DFT results

With DFT-r2SCAN, we obtain for Zr$_{2}$Co$_{2}$Ga intermetallic (space group Immm) a volume of 16.0 Å³/atom. With DFT-r2SCAN, we obtain for Ba3Rh2In3 (space group Cmcm) a formation energy of -0.50 eV/atom.